DFT results

Calculations on a Ni substitutional on Al (Ni_Al) in wurtzite AlN (charge +1, spin 1, about C3v symmetry, nucleus: Al with 4 N at 1.87 to 1.94 Å, 3.13 Å from the atom with the most spin, mean of 3 alike) with PBEsol on HSE06 geometries (remark: may be spin-contaminated) yield a quadrupole coupling eQVzz/h of ²⁷Al of 4.69 MHz and a net spin on the atom (in its Voronoi cell) of 0.004 electrons.
Calculations on Au on Al's site in alpha-Al2O3 (space group R-3c) (charge 0, spin 1, about C3 symmetry, nucleus: Al with 6 O at 1.86 to 2.00 Å, 2.74 Å from the atom with the most spin) with r²SCAN on HSE06 geometries yield a quadrupole coupling eQVzz/h of ²⁷Al of 3.45 MHz and a net spin on the atom (in its Voronoi cell) of -0.004 electrons.